First-principles data

* ordinary near-interfacial Si–Si bond in a SiO₂-on-Si₀.₇₅Ge₀.₂₅(001) stack (Si₀.₇₅Ge₀.₂₅ strained to a∥ = a_Si), 1.6 Å into the Si0.75Ge0.25 from interface 1, total charge 0, reaction: Si-Si + HF → Si-F + H-Si: HSE06 + transition-state theory with a kT/h prefactor (remark: one path at one site in one model; the products have a lower arrangement; not checked against measurements) log10 of the zero-point-corrected reverse rate per second (at 125 °C) -7.2, log10 of the zero-point-corrected reverse rate per second (at 400 °C) 1.3
* Si dangling bond with two C back-bonds and one N back-bond near the nitridated SiO₂/4H-SiC(11-20) interface, 0.6 Å into the 4H-SiC from interface 1, total charge 0, reaction: Si-F + H2O → Si-OH + HF: r2SCAN + transition-state theory with a kT/h prefactor (remark: one path at one site in one model; an end point may not be fully relaxed; not checked against measurements) log10 of the zero-point-corrected reverse rate per second (at 125 °C) 8.8, log10 of the zero-point-corrected reverse rate per second (at 400 °C) 10.7
* trivalent silicon defect bonded to three Si atoms near the interface of HfO₂/SiO₂ on Si(001), 0.6 Å into the Si from interface 4, the lower (001) face of Si against SiO2, total charge 0, reaction: Si-H + H2O → Si-OH + H2: RPBE + transition-state theory with a kT/h prefactor (remark: one path at one site in one model; an end point may not be fully relaxed; the products have a lower arrangement; not checked against measurements) log10 of the zero-point-corrected reverse rate per second (at 125 °C) -6.7, log10 of the zero-point-corrected reverse rate per second (at 400 °C) 1.6
* oxygen vacancy near the a-SiO₂/a-InGaZnO₄ interface (model 2), 2.3 Å into the amorphous InGaZnO4 from interface 1, total charge +1, reaction: H in the O vacancy → the vacancy + H on a nearby anion: r2SCAN + transition-state theory with a kT/h prefactor (remark: one path at one site in one model; may include a change elsewhere in the stack; the products have a lower arrangement; the end differs between HSE06 and r2SCAN; not checked against measurements) log10 of the zero-point-corrected reverse rate per second (at 125 °C) -4.0, log10 of the zero-point-corrected reverse rate per second (at 400 °C) 3.1